Simulation summary

r2SCAN ΔSCF on r2SCAN+rVV10 geometries predicts that a surface Hf atom (bonded to 3 O and 3 F; 2.7 Å below the adsorbate-free surface's top heavy atom) beside intact adsorbed N2H4 on F/a-HfO<sub>2</sub> at 6.7 F atoms nm⁻² (coverage 0.84 per nm²) (remark: its lab check passed, but had no case like this; one small patch, and a learned potential made the glass; the surface is metastable, as it has a lower form; a bond of the surface opens; less sure for a transition metal in a compound) has a Hf 4f7/2 binding energy shift relative to the substrate peak of 0.87 eV, an initial-state term of ΔE<sub>B</sub>(Hf 4f7/2) relative to the substrate line of 0.63 eV and a ΔBE_final(Hf 4f7/2) vs. substrate peak of 0.24 eV.